Calculated properties

Within PBE0-D3(BJ) on r²SCAN+rVV10 geometries, one H2O molecule in amorphous HfAl2O5 (at one cell's lowest site, centred 2.1 Å from the nearest atom of the undisturbed glass, closest contact H to O 1.38 Å) (remark: not checked against measurements; a learned potential made the glass; bonds of the glass change; for the intact gas, which may also react with the glass) is found to have a solution energy (from the free gas, negative if bound) of -0.44 eV. aqueous [CoCl2(OH)(H2O)2]⁻ (trigonal bipyramidal, quartet) was studied in B3LYP-D4/C-PCM with no outer waters, where its highest harmonic wavenumber equals 3826 cm-1. Substitutional antimony on the phosphorus site (Sb<sub>P</sub>) in zinc-blende aluminum phosphide [F-43m, no. 216] (charge state 0, defect concentration 1×10²⁰ cm⁻³, T = 300 K, within the RTA) was studied in HSE06 (partly with r²SCAN force constants) + T-matrix and Boltzmann transport (remark: the same calculation in r2SCAN missed its lab check), where its phonon frequency (below which 50% of the heat is carried) equals 3.8 THz and its phonon mean free path (below which 50% of the heat is carried) equals 85 nm. Within DFT-r2SCAN, the chlorine-hydrogen pair (Cl<sub>S</sub>–H<sub>i</sub>) in 2H-molybdenum disulfide (polytype 2H, measured unit-cell dimensions, charge q = 0) (remark: such values missed their lab check, which had only other elements) is found to have an initial-state Mo 3d binding-energy shift from the perfect crystal (mean over 2 atoms 3.9 Å from the defect's centre) of -0.03 eV, an initial-state S 2p binding-energy shift from the perfect crystal (mean over 2 atoms 4.5 Å from the defect's centre) of -0.16 eV, an initial-state S 2p binding-energy shift from the perfect crystal (one atom 4.6 Å from the defect's centre) of 0.09 eV and an initial-state Mo 3d binding-energy shift from the perfect crystal (mean over 2 atoms 4.9 Å from the defect's centre) of -0.11 eV. Within r²SCAN-D4//ωB97X-D3(BJ), the gas-phase dissociative ionization e⁻ + MgCl(SMe) → Mg(SMe) + Cl⁺ + 2 e⁻ (remark: not checked against measurements) is found to have a thermochemical threshold energy at 0 K of 17.74 eV. Within DFT-r2SCAN, the bound C–vacancy pair, with the vacancy on the Al site, in titanium trialuminide [I4/mmm, no. 139] (the lowest of the inequivalent Al sites, C next to 2 Ti and 3 Al, including the vacancy's formation, C taken from diamond, removed Al referred to the pure element) (remark: not checked against measurements) is found to have a solution energy (without zero-point energy) of 2.37 eV. The ligand transfer F* + Si(CH3)4 → CH3* + SiF(CH3)3, which hands CH3 to a top Al atom (originally bonded to 5 F) on alpha-AlF<sub>3</sub> (01-12), 5-fold coordinated site (1.92 nm² surface cell) was studied in ωB97M-V//r²SCAN+rVV10 (remark: r2SCAN+rVV10 missed its lab check on barriers), where its activation barrier (from the adsorbed state) equals 1.20 eV, its transition-state energy (relative to the separated reactants) equals 0.31 eV, its reverse barrier (from the adsorbed products) equals 0.94 eV and its overall barrier (largest rise from any state to a later one, desorption included) equals 2.04 eV. Within ωB97M-V//ωB97X-D3(BJ), the gas-phase DEA reaction TaO<sub>2</sub> + e⁻ → TaO⁻ + O (remark: not checked against measurements) is found to have a thermochemical threshold energy at 0 K of 5.72 eV. Within detailed balance with unit sticking on optB88-vdW//rev-vdW-DF2, RuO<sub>4</sub> on the Al-terminated (100) surface of RuAl (remark: the same calculation in rev-vdW-DF2 missed its lab check on binding energies; the surface itself rearranges) is found to have a log10 of the desorption rate constant in s⁻¹ (200 °C) of -70.1, a log10 of the desorption rate constant in s⁻¹ (300 °C) of -54.7 and a log10 of the desorption rate constant in s⁻¹ (400 °C) of -43.9. Within PBE0-D3(BJ) on r²SCAN+rVV10 geometries, the reaction Si-O + NH3 → Si-NH2 + H-O of one molecule with one Si-O bond in silicon oxycarbide (amorphous, 9 at% C, 0 at% H, model formula Si<sub>42</sub>C<sub>10</sub>O<sub>64</sub>) (attack on the Si of an SiO4 unit at one 1.67 Å bond chosen for a low saddle point, leaving O shared by 2 Si with a bridging angle of 158°) (remark: the glass is a bond-switching model) is found to have a calculated gap of the cell at Γ (before the molecule comes) of 6.71 eV, a calculated gap of the cell at Γ (with the molecule beside it, before it reacts) of 6.70 eV, a calculated gap of the cell at Γ (at the transition state) of 6.37 eV and a calculated gap of the cell at Γ (in the product) of 6.75 eV. Within LAK on r²SCAN geometries, heavily B-doped 4H-SiC (P6_3mc) with 2.78% substitution on the C sublattice (1.3×10²¹ cm⁻³) (neutral dopant in a periodic supercell, quasi-cubic site with 4 Si neighbors, undoped r2SCAN lattice parameters, 3m site symmetry, without SOC) (remark: not checked against measurements; another form is close in energy, and other methods may prefer it; its carriers are neither clearly free nor bound; the valence band edge is ill-defined) is found to have a calculated mean energy of the minority-spin impurity band in the gap (above the valence band edge) of 0.25 eV, a calculated bottom of the minority-spin impurity band in the gap (above the valence band edge) of -0.10 eV, a calculated top of the minority-spin impurity band in the gap (above the valence band edge) of 0.47 eV, a filling of the minority-spin impurity band in the gap of 35 %, a share on B of the minority-spin impurity band in the gap of 20 % and a share on B's neighbors of the minority-spin impurity band in the gap of 20 %. Cl migration by the interstitial mechanism in Mo [Im-3m] was studied in r²SCAN+rVV10 on rescaled r²SCAN geometries (remark: not checked against measurements), where its migration barrier for diffusion in three dimensions (without zero-point energy) equals 0.14 eV and its migration barrier for diffusion in three dimensions (with zero-point energy from r2SCAN) equals 0.12 eV. Within RPBE ΔSCF on r²SCAN+rVV10 geometries, a surface Ta atom (bonded to 5 N, and to O of the adsorbate; 0.6 Å below the adsorbate-free surface's top heavy atom; one of 2 alike) beside reacted EtCOOH (split into C3H5O2 (on Ta) and H (on Ta)) on bare cubic TaN(100), distorted (coverage 0.65 per nm²) (remark: its lab check passed, but had no case like this; the thin slab distorts; the surface is metastable, as it has a lower form; the slab is probably too thin, so it may be 0.4 eV off; its calibration, in a metal, may not carry over; other products may be lower) is found to have a core-level Ta 4f7/2 binding energy (from the Fermi level, calibrated to one measured line) of 23.79 eV. R-type (parallel) bilayer InSe with the stacking sequence AbbA BccB (-4% in-plane biaxial strain, sites labeled bottom to top, uppercase for anions and lowercase for cations) was studied in optB86b-vdW (remark: not checked against measurements), where its electrostatic potential step (vacuum above minus below) equals -15.8 mV, its interlayer shear mode of rigid layers equals 11.8 cm-1, its interlayer breathing mode of rigid layers equals 22.6 cm-1 and its mean electrostatic potential at the upper layer's atoms minus the lower's equals -15.2 mV. VO(OiPr)3 adsorbed on α-cristobalite SiO2(101) with 4.9 single silanols per nm² (coverage 0.61 × 10¹⁴ cm⁻², molecular state) was studied in HSE06-D3//r²SCAN+rVV10 (remark: the same calculation in r2SCAN+rVV10 missed its lab check), where its adsorption energy (negative if bound) equals -1.44 eV. the aqueous cleavage of the Si-N bond of SiF3-NHSiH3 (a cluster model of silicon nitride) by NH2OH (by its O) (3 additional explicit H₂O, etchant at 1 mol L⁻¹, associative reaction path) was studied in r²SCAN-D4/SMD//B3LYP-D4 (remark: this method missed its lab check; another path, with a much lower barrier, may be taken instead; ωB97M-V's Si-N barriers are far below those from measured etch rates), where its Gibbs energy barrier at 25 °C (largest rise from the reactants or any minimum reached first) equals 38.8 kJ/mol and its log10 of the Eyring rate per bond in s⁻¹ (25 °C, 1 mol/L of etchant) equals 6.0. The etch step (*N)2(*NH)Si(OH) + HF(g) → (*N)2SiF(OH)···*NH2 (HF adding across the Si-N back bond (to *NH), with a neighbouring group of the surface as the proton's relay) on (0001) surface of β-Si<sub>3</sub>N<sub>4</sub> terminated by OH (6.0 nm⁻²) and NH (6.0 nm⁻²) (1.50 nm² surface cell) was studied in r²SCAN+rVV10 (remark: the surface is metastable, as it has a lower form), where its change in the cell's outward dipole (with the products adsorbed, from the surface before the step) equals 0.25 e Å. An O atom (bonded to 2 In and 1 Ga; 3.95 Å from the defect) at interstitial H (charge -1; as a hydroxyl; nearest metals Zn at 2.3 Å, In at 2.6 Å, Ga at 2.7 Å, In at 2.8 Å and Ga at 2.8 Å) in amorphous InGaZnO_x (In/Ga/Zn molar ratio 1/1/4) was studied in HSE06 on r²SCAN geometries (remark: such values missed their lab check; a learned potential made the glass; it may ionize in a larger cell; metals trap two of the electrons, and in HSE06 such forms are almost never as stable as charge +1), where its quadrupole coupling C_Q of ¹⁷O equals 3.95 MHz. Within LDA on PBEsol geometries, Mo randomly substituted for Si in molybdenum disilicide [I4/mmm, no. 139] (c = 12.2/100 per lattice site, or 18% relative to Si sites only) (remark: run without spin, though such a defect may be magnetic; a cell changed shape, which a film might not allow) is found to have a density of states at the Fermi level of 0.37 states/(eV atom). One CH4 molecule in silicon (amorphous, hydrogenated, 10 at.% H, cell formula H<sub>12</sub>Si<sub>108</sub>) (at the migration bottleneck of one glass model, centred 1 Å from the nearest atom before gas insertion, tightest contact 2.10 Å from guest H to host Si) was studied in transition-state theory on r²SCAN+rVV10 (remark: not checked against measurements; a learned potential made the glass; bonds of the glass change; what the saddle joins is unconfirmed; the barrier is only a lower bound for its path; one of the path's saddles is unconfirmed, so the barrier may be too low; a lower path may be missing; uncertain by an order of magnitude or more; a real film may be far more permeable), where its log10 of the permeability in mol/(m s Pa) (that cell's, dilute gas, 25 °C) equals -96.4, its log10 of the permeability in mol/(m s Pa) (that cell's, dilute gas, 200 °C) equals -66.5 and its log10 of the permeability in mol/(m s Pa) (that cell's, dilute gas, 400 °C) equals -51.2. Within B2GP-PLYP-D3(BJ)//ωB97X-D3(BJ), the gas-phase electron-impact dissociative ionization Co(CO)(NO) + e⁻ → CO⁺ + Co(NO) + 2e⁻ (remark: not checked against measurements; a ground state's spin is unsure; lacks the spin-orbit correction) is found to have a thermochemical threshold energy at 0 K of 16.47 eV. An O atom (bonded to 2 In, 1 Ga and 1 Zn; 3.16 Å from the defect) at interstitial H (charge -1; as H on metal; nearest metals In at 1.7 Å, Zn at 1.9 Å, Ga at 2.3 Å, Ga at 2.9 Å and In at 3.3 Å) in amorphous In-Ga-Zn oxide (In:Ga:Zn = 1:3:2) was studied in HSE06 on r²SCAN geometries (remark: such values missed their lab check; a learned potential made the glass; usually not the lowest form at this charge), where its quadrupole coupling C_Q of ¹⁷O equals 1.80 MHz. Within CCSD(T)//ωB97X-D3(BJ), gaseous MnI (name: manganese monoiodide) (remark: not checked against measurements) is found to have a vertical ionization energy of 7.66 eV, an adiabatic ionization energy of 7.62 eV and an adiabatic electron affinity of 1.60 eV. Within scalar-relativistic CCSD(T), the Na + Mg system (two neutral atoms in free space) (lowest state found, impact parameter b = 0, vs. E<sub>cm</sub>) (remark: not checked against measurements) is found to have a distance of closest approach (at 1000 eV) of 0.3365 Å and a distance of closest approach (at 3000 eV) of 0.2038 Å. the P42/mnm phase of SnO<sub>2</sub> in which tungsten substitutes for 2.08% of the tin atoms (5.7×10²⁰ dopants per cm³) (without spin-orbit coupling, periodic arrangement of neutral dopant atoms, undoped bulk r2SCAN cell dimensions) was studied in DFT-r2SCAN (remark: the same calculation in HSE06 missed its lab check), where its calculated change in the band gap on doping (between the host-like band edges) equals 0.060 eV. Within optB88-vdW//rev-vdW-DF2, Ta(CH<sub>3</sub>)I<sub>4</sub>(a) → TaI<sub>4</sub>(a) + CH<sub>3</sub>(a) at the Al-terminated Al<sub>3</sub>Ta(110) surface (remark: the same calculation in rev-vdW-DF2 missed its lab check) is found to have an activation barrier from the adsorbed reactant of 0.29 eV. the gas-phase dissociative ionization e⁻ + SnH3Br → SnH3 + Br⁺ + 2 e⁻ was studied in CCSD(T)//ωB97X-D3(BJ) (remark: not checked against measurements), where its thermochemical threshold energy at 0 K equals 15.05 eV. gaseous Ta(NtBu)(NH2)2⁻ (anion of: diamido(tert-butylimido)tantalum) was studied in ωB97M-V//ωB97X-D3(BJ), where its ground-state spin multiplicity equals 1. Within DD-RSH-CAM, substitutional niobium on the zinc site (Nb<sub>Zn</sub>) in zinc oxide (remark: less sure for a partly filled d or f shell; the host's gap may be too wide) is found to have a transition level above valence band (+3/+2) of 3.13 eV and a transition level below conduction band (+3/+2) of 0.81 eV. Within transition-state theory on rev-vdW-DF2//r²SCAN+rVV10, the reaction HfCp(NMe2)3 → C11H22HfN3* + H* (by C-H scission; HfCp(NMe2)3 = (cyclopentadienyl)tris(dimethylamido)hafnium) at a full inhibitor layer of pivalic acid (bound by tBuCOOH → C5H9O2* + ½ H2; 3.8 per nm²), less one molecule per cell, on bare (0001) face of ruthenium (1.57 nm² surface unit cell, gas-phase pressure of 10 Pa) (remark: not checked against measurements; an unconfirmed saddle; assumes that the H is carried off; the inhibitors move aside, over an unknown barrier; with estimated vibrations) is found to have a log10 of the net rate per site in s⁻¹, ignoring competing reactions (150 °C) of -12.6, a log10 of the net rate per site in s⁻¹, ignoring competing reactions (250 °C) of -11.5 and a log10 of the net rate per site in s⁻¹, ignoring competing reactions (350 °C) of -10.8. HfCl4 adsorbed on a full inhibitor layer of (dimethylamino)trimethylsilane (bound by SiMe3(NMe2) + H* → SiC3H9* + C2H7N; 2.8 per nm²), less one molecule per cell, on native copper oxide modeled as Cu<sub>2</sub>O(100) with 5.6 bridging OH nm⁻² (1.43 nm² supercell) was studied in transition-state theory on HSE06-D3(BJ)//r²SCAN+rVV10 (remark: not checked against measurements; with estimated vibrations), where its Arrhenius activation energy of molecular desorption (250 °C) equals 1.71 eV, its log10 of the rate constant of molecular desorption in s⁻¹ (150 °C) equals -2.4, its log10 of the rate constant of molecular desorption in s⁻¹ (250 °C) equals 1.5 and its log10 of the rate constant of molecular desorption in s⁻¹ (350 °C) equals 4.2. Within RPBE//rev-vdW-DF2, CH<sub>3</sub> bound to the Si-terminated (210) face of HfSi (unit cell with b < c < a) (remark: the same calculation in rev-vdW-DF2 missed its lab check) is found to have an adsorption energy (negative if bound) of -1.33 eV and a formation energy (against CH4(g) and H2(g)) of 1.04 eV.